PW91 run on Sn2NiCo in Pnnm finished: density of states N(E) averaged over approximately E_F ± 0.2 eV = 0.640 states/eV per atom